r²SCAN predicts that hcp Ti has a Ti c-axis RMS displacement at 298 K of 0.083 Å and an rms displacement of Ti perpendicular to c at 298 K of 0.082 Å.

r²SCAN predicts that Rb3PtH5 in P4/mbm has a single-axis rms displacement u_rms (Rb, 0 K) of 0.061 Å, a single-axis rms displacement u_rms (Pt, 0 K) of 0.042 Å and a single-axis rms displacement u_rms (H, 0 K) of 0.166 Å.